Calculated properties

* Al5GaAs4Sb2 (space group P1), +2% biaxial strain in the (100) plane, other dimensions held: LDA (remark: doubtful) hole mass (harmonic mean over directions) 0.127 m_e
* BaSrZr₂O₆ (barium strontium zirconium oxide) (space group P4/mmm, no. 123), +5.4% shear strain between [100] and [001]: optB88-vdW hole mass (harmonic mean over directions) 1.311 m_e
* wurtzite AlSb (space group P63mc): PBEsol hole mass (harmonic mean over directions) 0.212 m_e [lab value: AlSb (zincblende, F-43m): hole mass = 0.4 m_e (300 K)]
* In₃Al₂GaSe₆ (indium aluminum gallium selenide), nanosheet, on the lattice of In3Al2GaS6: PBEsol (remark: doubtful) hole mass (harmonic mean over directions) 0.263 m_e
* SnSi2O6 (space group C222): PBEsol hole mass (harmonic mean over directions) 1.962 m_e
* Ge₂ZrSnO₆ (space group Fm3̄m, no. 225): PBEsol (remark: doubtful) hole mass (harmonic mean over directions) 1.525 m_e
* SnBeS2 (space group Cm): PBE+D3(BJ) hole mass (harmonic mean over directions) 0.467 m_e, shear modulus (Hill average) 18.52 GPa, Young's modulus (Hill average) 45.87 GPa, Poisson's ratio (Hill average) 0.238, longitudinal speed of sound in a polycrystal 3.650 km/s
* W₃MoTe₈ (tungsten molybdenum telluride) (space group P6̄m2, no. 187), +1.5% biaxial strain in the (0001) plane: LDA hole mass (harmonic mean over directions) 1.129 m_e
* delafossite copper indium oxide: PBEsol (remark: doubtful) hole mass (harmonic mean over directions) 3.264 m_e
* ScAlN₂ (scandium aluminum nitride) (space group P6̄m2, no. 187), on the lattice of GaAlN2: PBEsol hole mass (harmonic mean over directions) 0.371 m_e
* LiScCoH5 (space group P4/nmm): PBE (remark: doubtful: the gap is so narrow that the bands may be inverted) hole mass (harmonic mean over directions) 0.495 m_e
* PZT 50/50 (space group P4/mmm, no. 123): LDA hole mass (harmonic mean over directions) 0.419 m_e
* Hf₃ZrO₈ (hafnium zirconium oxide) (space group P4̄m2, no. 115): LDA (remark: doubtful) hole mass (harmonic mean over directions) 1.129 m_e
* rock-salt lithium bromide, at 0.5 GPa: TPSS (remark: doubtful) hole mass (harmonic mean over directions) 0.852 m_e
* gamma-silicon nitride (space group Fd3̄m, no. 227), +0.8% biaxial strain in the (110) plane: BLYP (remark: doubtful) hole mass (harmonic mean over directions) 0.754 m_e
* SrPbTi₂O₆ (strontium lead titanium oxide) (space group P4/mmm, no. 123), +2% biaxial strain in the (001) plane: r²SCAN+rVV10 (remark: doubtful) hole mass (harmonic mean over directions) 1.689 m_e
* AlIn₄P₄As (space group Cm, no. 8): PBEsol+D3 hole mass (harmonic mean over directions) 0.166 m_e
* CdZnSe₂ (cadmium zinc selenide) (space group P4̄m2, no. 115): PBEsol hole mass (harmonic mean over directions) 0.167 m_e
* Zn₂MgS₂Se (space group Imm2, no. 44): GLLB-SC hole mass (harmonic mean over directions) 0.484 m_e
* CsCu3S2 (space group P-3m1), -1.5% uniaxial strain along [1-100]: PBE+D3+SOC hole mass (harmonic mean over directions) 0.724 m_e
* BaCaTi₂O₆ (barium calcium titanium oxide) (space group P4/mmm, no. 123), -1% uniaxial strain along [110]: r2SCAN (remark: doubtful) hole mass (harmonic mean over directions) 1.234 m_e
* Zn₄S₃Te (space group Cm, no. 8), at 8 GPa: PBE (remark: doubtful) hole mass (harmonic mean over directions) 0.349 m_e
* LiBiO3 (space group R-3c): PBEsol (remark: doubtful) hole mass (harmonic mean over directions) 2.628 m_e
* magnesium metavanadate (space group C2/m, no. 12): PBE hole mass (harmonic mean over directions) 3.182 m_e